Simulation summary

We ran PBE on orthorhombic SrTiO₃ in Amm2 (uniaxially strained by +3% along [001]) and found that its energy relative to the unstrained structure is 5.043 meV/atom and its uniaxial stress σ (positive in tension) is 4.335 GPa.
When zinc blende GeC (biaxially strained by +2% in the (001) plane) is calculated with PBE, the energy relative to the unstrained structure is 9.999 meV/atom and the ⟨σ∥⟩ (tension positive) is 6.439 GPa.
When PdNi5Sn2 in Pmm2 (+6.75% shear strain between [100] and [010]) is calculated with MACE-MPA-0 (machine-learned potential), the energy relative to the unstrained structure is 11.39 meV/atom and the shear stress is 3.888 GPa.
When wurtzite GaP in P6₃mc (biaxially strained by +1% in the (101̄0) plane) is calculated with GFN1-xTB (tight binding), the energy relative to the unstrained structure is 1.963 meV/atom and the ⟨σ∥⟩ (tension positive) is 1.390 GPa.
When wurtzite AlN in P6₃mc (shear strain of +0.75% between the [0001] and [11̄00] directions) is calculated with PBEsol, the energy relative to the unstrained structure is 0.202 meV/atom and the shear stress is 0.837 GPa.
When trigonal InBSb₂ in P3m1 (+1.6% biaxial strain parallel to (112̄0), zero out-of-plane strain) is calculated with PBEsol (remark: doubtful), the energy relative to the unstrained structure is 5.623 meV/atom.
We ran PW91 on trigonal SnSi₃ in P3m1 (biaxially strained by +1.6% in the (0001) plane) and found that its energy relative to the unstrained structure is 6.021 meV/atom and its ⟨σ∥⟩ (tension positive) is 2.371 GPa.
We ran PET-OMat-S (machine-learned potential) on CrB-type VB (biaxially strained by -0.75% in the (001) plane) and found that its energy relative to the unstrained structure is 2.106 meV/atom and its ⟨σ∥⟩ (tension positive) is -5.009 GPa.
When rhombohedral InScGaAlO₆ in R3 (+1.5% [0001] uniaxial strain, lateral dimensions fixed) is calculated with MACE-MPA-0 (machine-learned potential), the energy relative to the unstrained structure is 2.241 meV/atom and the uniaxial stress σ (positive in tension) is 4.407 GPa.
When tetragonal MnCoNi₆ in P4/mmm (+3% [001] uniaxial strain, lateral dimensions fixed) is calculated with MEAM (force field), the energy relative to the unstrained structure is 7.581 meV/atom and the uniaxial stress σ (positive in tension) is 7.089 GPa.
When trigonal ScAl₂N₃ in P3m1 (biaxially strained by +2% in the (0001) plane) is calculated with PBE, the energy relative to the unstrained structure is 10.45 meV/atom and the ⟨σ∥⟩ (tension positive) is 6.745 GPa.
We ran LAK on monoclinic BaCaMg₄As₄ in P2/m (biaxially strained by -2.4% in the (001) plane) and found that its energy relative to the unstrained structure is 10.75 meV/atom and its ⟨σ∥⟩ (tension positive) is -2.891 GPa.
When Y3Sc2AlN6 in P3m1 (+1.2% uniaxial strain along [11-20]) is calculated with PBE, the energy relative to the unstrained structure is 1.383 meV/atom and the uniaxial stress σ (positive in tension) is 2.994 GPa.
When orthorhombic GeS in Pnma (+3% biaxial strain in the (100) plane, other dimensions held) is calculated with rev-vdW-DF2, the energy relative to the unstrained structure is 10.97 meV/atom and the ⟨σ∥⟩ (tension positive) is 2.617 GPa.
When monoclinic Ni₂Cu₃ in C2/m (+1.5% biaxial strain parallel to (100), zero out-of-plane strain) is calculated with PET-MAD-S 1.6 (machine-learned potential), the energy relative to the unstrained structure is 5.850 meV/atom and the ⟨σ∥⟩ (tension positive) is 5.467 GPa.
We ran PET-MAD-S 1.6 (machine-learned potential) on tetragonal Al₄PSb₃ in P4̄m2 (shear strain of +4.5% between the [001] and [110] directions) and found that its energy relative to the unstrained structure is 6.900 meV/atom and its shear stress is 1.844 GPa.